We ran r²SCAN on Cr₂CoIr (#123) and found that its mean Bader charge (Cr) is 0.73 e, its mean Bader charge (Co) is -0.15 e and its mean Bader charge (Ir) is -1.32 e.
We ran r²SCAN on Rh₅Ir₇ (#12) and found that its mean Bader charge (Rh) is 0.09 e and its mean Bader charge (Ir) is -0.06 e.
When MnPdCu₂ (#59) is calculated with r²SCAN, the mean Bader charge (Mn) is 0.82 e, the mean Bader charge (Pd) is -0.66 e and the mean Bader charge (Cu) is -0.08 e.
We ran r2SCAN+rVV10 on Na₆SrCl₈ (#225) and found that its mean Bader charge (Na) is 0.88 e, its mean Bader charge (Sr) is 1.58 e and its mean Bader charge (Cl) is -0.86 e.
We ran r²SCAN on YAu₂Zn₂Ga₂ (#166) and found that its mean Bader charge (Y) is 1.73 e, its mean Bader charge (Au) is -1.05 e, its mean Bader charge (Zn) is 0.28 e and its mean Bader charge (Ga) is -0.09 e.
We ran r2SCAN+rVV10 on CsTl₃Cl₄ (#65) and found that its mean Bader charge (Cs) is 0.84 e, its mean Bader charge (Tl) is 0.73 e and its mean Bader charge (Cl) is -0.76 e.
We ran r²SCAN on RaS₂O₇ (#2) and found that its mean Bader charge (Ra) is 1.79 e, its mean Bader charge (S) is 3.97 e and its mean Bader charge (O) is -1.39 e.
When Pd₅AuAl₃ (#193) is calculated with r²SCAN, the mean Bader charge (Pd) is -0.98 e, the mean Bader charge (Au) is -0.52 e and the mean Bader charge (Al) is 1.81 e.
We ran r²SCAN on Ba₄RhGa₃ (#25) and found that its mean Bader charge (Ba) is 1.07 e, its mean Bader charge (Rh) is -1.48 e and its mean Bader charge (Ga) is -0.93 e.
We ran r²SCAN on Li₃Nb₄O₁₂ (#1) and found that its mean Bader charge (Li) is 0.91 e, its mean Bader charge (Nb) is 2.88 e and its mean Bader charge (O) is -1.19 e.
When PdPS₄ (#2) is calculated with r2SCAN+rVV10, the mean Bader charge (Pd) is 0.47 e, the mean Bader charge (P) is 1.67 e and the mean Bader charge (S) is -0.53 e.
When Zr₄Zn₃In (#123) is calculated with r²SCAN, the mean Bader charge (Zr) is 1.03 e, the mean Bader charge (Zn) is -1.07 e and the mean Bader charge (In) is -0.92 e.
We ran r²SCAN on Zr₂Nb₂Ru (#139) and found that its mean Bader charge (Zr) is 1.19 e, its mean Bader charge (Nb) is -0.33 e and its mean Bader charge (Ru) is -1.71 e.
We ran r²SCAN on Ba₄SrIn (#123) and found that its mean Bader charge (Ba) is 0.50 e, its mean Bader charge (Sr) is -0.38 e and its mean Bader charge (In) is -1.61 e.
We ran r²SCAN on RbNi(CN)2Br (I4/mmm) and found that its mean Bader charge (Rb) is 0.89 e, its mean Bader charge (Ni) is 1.03 e, its mean Bader charge (C) is 0.85 e, its mean Bader charge (N) is -1.47 e and its mean Bader charge (Br) is -0.69 e.
We ran r²SCAN on Ir2Te3 (R-3c) and found that its mean Bader charge (Ir) is -0.34 e and its mean Bader charge (Te) is 0.23 e.